{"formula": "Ca₂CdTe₃", "sg": "P-3m1, No. 164", "xc": "SCAN+rVV10", "average volume per atom [A^3/atom]": 30.8}
{"formula": "SrMgTi₂N₄", "sg": "P4mm, No. 99", "xc": "DFT-r2SCAN", "theoretical density [g/cm3]": 4.048, "average nearest-neighbor distance [angstrom]": 1.994, "lattice parameter a [angstrom]": 3.785, "c-axis lattice parameter [angstrom]": 7.549, "average distance from the Mg site to its 5 nearest neighbors [angstrom]": 2.577}